Crystal, Space group, Method, Remark, Result
Sc3Pd2In3 intermetallic, #189, PET-MAD-S 1.6 (machine-learned potential), without LO-TO splitting, ω_max(Γ) 226 cm-1
TaSe2, P-6m2, PET-OMat-S (machine-learned potential), doubtful: it includes the strain energy of another functional's geometry, formation energy from the elements -0.80 eV/atom